First-principles data

Within r2SCAN ΔSCF on r2SCAN+rVV10 geometries, a Ru atom (in C5H5Ru; bonded to 5 C, and to 4 Al of the surface) of the adsorbed product of the step RuCp2 → Ru(C5H5)* + C5H5* on clean Al(111) (coverage = 0.91/nm2) (remark: not checked against measurements; the product may have lower forms; less sure for a transition metal in a compound) is found to have a core-level Ru 3d5/2 binding-energy shift (relative to Ru bonded to 10 C in gaseous RuCp2, after adding the adsorbate-free surface's work function) of -2.30 eV, an initial-state part of the Ru 3d5/2 shift (relative to Ru bonded to 10 C in gaseous RuCp2, after adding the adsorbate-free surface's work function) of 0.60 eV and a final-state (screening) part of the Ru 3d5/2 shift (relative to Ru bonded to 10 C in gaseous RuCp2, after adding the adsorbate-free surface's work function) of -2.90 eV. Within r2SCAN ΔSCF on r2SCAN+rVV10 geometries, a surface Ru atom (bonded to 6 Al and 4 Ru, and to C of the adsorbate; 0.1 Å above the adsorbate-free surface's top heavy atom; one of 4 alike) beside intact adsorbed MgCp2 on clean RuAl(110) slab (coverage = 1.00/nm2) (remark: its lab check passed, but had no case like this; partly dissociated, with a bond stretched by over 18%; at best metastable, as a reacted form is lower) is found to have a Ru 3d5/2 chemical shift referenced to the substrate's own Ru 3d5/2 line of -0.05 eV, a ΔBE_initial(Ru 3d5/2) vs. substrate peak of 0.04 eV and a screening component of the substrate-referenced ruthenium 3d5/2 binding-energy shift of -0.09 eV.